{"compound": "Cs2MnF4", "space_group": "I4/mmm", "method": "vdW-DF", "V/N [Å3/atom]": 21.1}
{"compound": "Sn4AuP2", "space_group": "C2/m, monoclinic", "method": "PBEsol", "E_f [eV atom⁻¹]": -0.06}
{"compound": "AlTa", "space_group": "Pm-3m, cubic", "method": "LDA", "V/N [Å3/atom]": 15.9}
{"compound": "GaMg2SbN4", "space_group": "Pm, monoclinic", "method": "HSE06", "crystallographic density Dx [g/cm³]": 4.775, "average distance from each atom to its closest neighbor [Å]": 1.983}
{"compound": "PdPtFeMn", "space_group": "Imm2, orthorhombic", "method": "LDA", "net spin moment [μB per atom]": 0.00}
{"compound": "Ca2MoO5", "space_group": "I4mm", "method": "MACE-MPA-0+D3(BJ) (machine-learned potential)", "lowest optical phonon frequency at Γ (imaginary shown as negative) [cm^-1]": -139.5}
{"compound": "PtSnTiS6", "space_group": "P-31c, trigonal", "method": "B3PW91", "calculated smallest valence-to-conduction band gap at the same k-point [eV]": 2.078}
{"compound": "Pt2Co4Ir", "space_group": "R3m, rhombohedral", "method": "MACE-MPA-0 (machine-learned potential)", "E_f [eV atom⁻¹]": 0.04}